[DFT-PBEsol] Ga2Zn2La in I4/mmm, #139: smallest principal value of the phonon-limited resistivity tensor at 300 K = 13.77 micro-ohm cm, resistivity anisotropy ρ_max/ρ_min = 1.75, ρph(77 K) from Ziman's resistivity formula = 3.08 micro-ohm cm, phonon-limited (1/ρ)(dρ/dT) at T = 300 K = 0.35 % per K, Drude scattering time τ at 300 K = 10.6 fs, plasma frequency (PBEsol) = 5.35 eV
[DFT-HSE06] InCoK2H6 in Fm-3m, #225: calculated energy gap = 1.55 eV
[the learned potential PET-MAD, at its own relaxed structure and not DFT's] K4NaP3 in Imm2: MLIP-relaxed volume = 27.89 Å^3/atom, E_f (MLIP energies, MLIP-relaxed geometries) = -0.329 eV per atom, machine-learned force field energy above the hull of competing phases at MLFF-optimised geometries = 183 meV/atom
[r²SCAN, with a core hole] Sn2CoLa in Cmcm, #63, element: Co: average Co 2p3/2 core-electron binding energy (CEBE) in the core-hole approach = 777.44 eV, range of Co 2p3/2 core-level binding energies across sites = 0.00 eV
[vdW-DF-cx] Sb2OSe2 in C2, #5: magnetic moment = 0.00 Bohr magnetons per atom
[optB86b-vdW] Ru2LaGeP in I4mm, #107: magnetic moment = 0.00 Bohr magnetons per atom
[optB86b-vdW] CaTlI3 in Cmcm, #63: crystallographic density Dx = 5.34 g cm⁻³, ΔE vs. competing phases = -1 meV/atom
[DFT-HSE06] SnO (tin monoxide) in Pmn21, #31: calculated energy gap = 2.08 eV; vs lab value: SnO (P4/nmm): band gap = 0.7 eV (indirect, approximate)
[DFT-r2SCAN] GaLuF6 in R-3, #148: crystallographic density Dx = 5.12 g cm⁻³, ΔE vs. competing phases = 27 meV/atom, cohesive energy per atom = 5.18 eV per atom
[DFT-r2SCAN] Ni2YNaP2 in P63/mmc, #194: calculated energy gap = 0.00 eV
[r²SCAN, from the optical spectrum] ordered Hf0.75Zr0.25P in P3m1, #156: intraband plasma frequency = 3.31 eV
[r²SCAN+rVV10] InTl3Cl4 in P4mm, #99: lowest zone-center optical phonon frequency = 17 cm-1, highest zone-centre vibrational frequency including the LO shift = 187 cm-1, average frequency of the IR-active modes = 36 cm-1